Simulation summary

We ran r2SCAN on Si: the Si(001) surface with 1 C, 1 O and 1 H added, structure cce3fd and found that its E$_{rel}$ (start = 0) is -0.44 eV.